First-principles data

| formula | symmetry | case | theory | remark | result |
|---|---|---|---|---|---|
| amorphous form of Ga2O3 | - | O atom (bonded to 3 Ga; 3.76 Å from the defect) (the higher in shift of 2 such) at interstitial H (charge +1; as a hydroxyl; nearest metals Ga at 2.4 Å, Ga at 2.4 Å, Ga at 2.6 Å, Ga at 2.7 Å and Ga at 3.4 Å) | r2SCAN | not checked against measurements; a learned potential made the glass; without the cell's charged background, about 0.2 eV higher per unit of positive charge; with the core hole its sign may differ | initial-state ΔBE(O 1s) vs. the O mean in the defect-free film -0.10 eV; O 1s binding energy shift without final-state effects, relative to the same atom in the absence of the defect 0.08 eV |
| gas-phase dissociative electron attachment e⁻ + YCl2(NHtBu) → YCl2 + NHtBu⁻ | - | - | B2GP-PLYP-D3(BJ)//ωB97X-D3(BJ) | not checked against measurements | 0 K thermochemical threshold energy 3.38 eV |
| bare wurtzite ZnO(10-10) | - | ordered monolayer of the sulfonic acid C10H5F17O3S (R-SO3H → RSO3* + H*, R = 1H,1H,2H,2H-perfluorodecyl, H* on a surface anion), 1.99 molecules per nm², 1 per cell | optB88-vdW on rev-vdW-DF2 geometries | this kind of calculation missed its lab check; such changes were mostly too negative | Φ_coated − Φ_uncoated (step in E_vac at zero band bending) 0.81 eV |
| rutile TiO2 | P42/mnm, #136 | osmium on the titanium site, charge +2, spin 1, about C2h symmetry, nucleus: O with 1 Os at 1.87 Å and 2 Ti at 2.09 to 2.10 Å, 1.87 Å from the atom with the most spin, mean of 2 alike | r²SCAN on HSE06 geometries | in a test radical the isotropic part was over 25% off the all-electron value | a_iso(¹⁷O) -4.72 MHz; ¹⁷O anisotropic hfi parameter (A∥ − a)/2 -7.64 MHz |